With rev-vdW-DF2, we obtain for Ta_5/ML-MoTe2 (ML = monolayer) (best structure from the search, no reaction with the substrate) (remark: the same calculation in r2SCAN+rVV10 missed its lab check) an excess energy per atom relative to the bulk metal of 2.91 eV and a mean adsorption energy per atom relative to free atoms (positive = exothermic) of 5.35 eV.
Calculations on a 6-atom Nb cluster on the bare, p(2×2)-reconstructed Si(100) surface with buckled dimers (best structure from the search, no reaction with the substrate) with rev-vdW-DF2 (remark: the same calculation in r2SCAN+rVV10 missed its lab check; an atom lies within the surface; rests on an intact structure that is metastable against reacting with the surface; the flat form isn't level) yield an excess energy per atom relative to the bulk metal of 0.66 eV, an E_frag (4 + 2 atoms, fragments adsorbed) of 1.36 eV and an E_frag (3 + 3 atoms, fragments adsorbed) of 1.52 eV.